Computed values

Task: estimate the rev-vdW-DF2 result for NiCp(NO) adsorbed on Ni/Si-terminated NiSi(111) precovered with 7.8 Ni per nm² (1.16 nm² cell).
Answer: d_Ni–N of the adsorbed species 1.90 Å and d_N–O of the adsorbed species 1.22 Å